Task: estimate the DFT (PBEsol) result for a kink in a close-packed, triangular-microfaceted step of type B bounding the (111) terrace of Ir (Fm3̄m) (unreconstructed, from the vicinal (9 11 5) surface with kinks 6.8 Å apart and terraces 7.8 Å wide) (remark: the same calculation in r2SCAN+rVV10 missed its lab check; not converged with the slab's thickness or the k-mesh).
Answer: energy cost of forming a single kink 363 meV, average thermal kink spacing estimated at 25 °C for non-interacting kinks 190000 nm, average thermal kink spacing estimated at 200 °C for non-interacting kinks 1000 nm and average thermal kink spacing estimated at 400 °C for non-interacting kinks 71 nm

Task: estimate the B2GP-PLYP-D3(BJ)//ωB97X-D3(BJ) result for the gas-phase dissociation RhMe(CO)3 → RhMe(CO)2 + CO (remark: not checked against measurements).
Answer: bond strength (BDE, 0 K) 1.57 eV

Task: estimate the transition-state theory on rev-vdW-DF2//r²SCAN+rVV10 (no better than guessing on published processes) result for the initial uptake of tricarbonyl(trimethylenemethane)ruthenium after the inhibitor HCOOH (100 Pa; a full layer wherever it stays) on adsorbate-free TiN(100) paired with non-crystalline SiO₂ bearing 4.1 OH per square nanometre (precursor at 10 Pa) (remark: this method missed its lab check on sticking probabilities; first steps on ideal surfaces, not a film's selectivity; one patch of a glass that a learned potential made; the limits are for a further step that takes 1 s or no time; the reference surface relaxed to a lower form; the slab has a lower form; this approach missed its lab check on selectivity; uptake on SiO2 is rough; uptake on TiN(100) is rough).
Answer: lower bound on log₁₀(r_TiN(100)/r_SiO₂) at 150 °C -6.1, lower bound on log₁₀(r_TiN(100)/r_SiO₂) at 250 °C -4.7, lower bound on log₁₀(r_TiN(100)/r_SiO₂) at 350 °C -3.8, log10(r_TiN(100)/r_SiO₂) upper bound (150 °C) 2.0, log10(r_TiN(100)/r_SiO₂) upper bound (250 °C) 1.9 and log10(r_TiN(100)/r_SiO₂) upper bound (350 °C) 1.8

Q: What does r²SCAN-D4//PBE0-D3(BJ) give for the gas-phase reaction TiEt → Ti + Et (remark: a ground state's spin is unsure)?
A: The bond dissociation enthalpy, ΔH_298 is 237.7 kJ/mol.

Q: What does transition-state theory on r²SCAN+rVV10 give for the reaction MoCl4* + H2 → MoHCl3* + HCl on β-Si3N4(0001) with 6.0 OH and 6.0 NH per nm², carrying the product of O-H* + MoCl5 → O-MoCl4* + HCl (1.50 nm² cell, gas at 10 Pa) (remark: not checked against measurements; the precursor's own reaction is doubtful; the slab has a lower form)?
A: The log10 of the net rate per site in s⁻¹ at 150 °C, for this reaction in the absence of competing ones is -9.6, the log10 of the net rate per site in s⁻¹ at 250 °C, for this reaction in the absence of competing ones is -7.4, the log10 of the net rate per site in s⁻¹ at 350 °C, for this reaction in the absence of competing ones is -5.9 and the log10 of the net rate per site in s⁻¹ at 450 °C, for this reaction in the absence of competing ones is -4.8.

Q: What does PBE0-D3(BJ)//ωB97X-D3(BJ) give for the reaction FeI₂(CO)₃(g) → FeI₂(CO)₂(g) + CO(g) (remark: not checked against measurements; a ground state's spin is unsure)?
A: The bond strength (BDE, 0 K) is 0.44 eV.

Task: estimate the HSE06 hybrid DFT result for the Ta_Ga defect in β-Ga₂O₃ (on the 4i site with 6 O neighbours at a mean 2.00 Å).
Answer: nearest-neighbour Ta–O distance, charge state +2 1.92 angstrom, Ta displacement from the ideal lattice site, charge state +2 0.05 angstrom, nearest-neighbour Ta–O distance, charge state +1 1.97 angstrom and Ta displacement from the ideal lattice site, charge state +1 0.03 angstrom

Q: What does PBE0-D3(BJ)/SMD//B3LYP-D4 give for the Si-N bond-breaking reaction in wet etching of silicon nitride by aqueous F⁻ (cluster model Si(NH₂)₃-NHSi(OH)₃) (3 further explicit waters, etchant at 1 mol/L, associative path) (remark: this method missed its lab check; the change with temperature is unreliable; ωB97M-V's Si-N barriers are far below those from measured etch rates)?
A: The log10(k_Eyring/s⁻¹) per bond at 80 °C with 1 mol/L etchant is 3.4.

Q: What does HSE06 on r²SCAN geometries give for an O atom (bonded to 2 In and 1 Zn; 3.27 Å from the defect) at interstitial H (charge +1; as a hydroxyl; nearest metals Zn at 2.4 Å, In at 2.4 Å, In at 2.7 Å, In at 2.8 Å and In at 3.0 Å) in amorphous multicomponent oxide with In, Ga and Zn cations in a mole ratio of 4:2:3 (remark: such values missed their lab check; a learned potential made the glass)?
A: The ¹⁷O C_Q is 5.14 MHz.

Q: What does LAK ΔSCF on r²SCAN geometries give for an O atom (neighbours Zn at 1.88 Å (which has 4 O), Zn at 2.14 Å (4 O), In at 2.16 Å (6 O), In at 2.23 Å (5 O); 2.4 Å from the defect) at interstitial H (charge -1; as H on metal; nearest metals Zn at 1.8 Å, In at 1.9 Å, In at 2.8 Å, Zn at 3.1 Å and Ga at 3.3 Å) in amorphous In-Ga-Zn oxide (In:Ga:Zn = 3:1:2) (remark: not checked against measurements; a learned potential made the glass; usually not the lowest form at this charge; without the cell's charged background, about 0.2 eV higher per unit of positive charge)?
A: The O 1s core-level shift (CLS) from the mean O binding energy in the pristine film is -0.27 eV.

Q: What does harmonic transition-state theory on optB88-vdW//rev-vdW-DF2 give for the surface reaction C₂H₅(ads) + O(ads) → CH₃CH(ads) + OH(ads) on Mo(321) (remark: the same calculation in rev-vdW-DF2 missed its lab check on barriers)?
A: The 200 °C forward rate constant per site at unit coverages, log10(k/s⁻¹) is -0.9, the 300 °C forward rate constant per site at unit coverages, log10(k/s⁻¹) is 1.4, the 400 °C forward rate constant per site at unit coverages, log10(k/s⁻¹) is 3.0 and the log10 kb (s⁻¹ per site, unit coverages) at 300 °C is 7.9.

Q: What does B2GP-PLYP-D3(BJ)//ωB97X-D3(BJ) give for the gas-phase dissociative ionization e⁻ + TiCl(OEt) → TiCl⁺ + OEt + 2 e⁻ (remark: not checked against measurements; a structure keeps a stray imaginary mode)?
A: The minimum energy thermochemically required for the reaction at 0 K is 11.91 eV.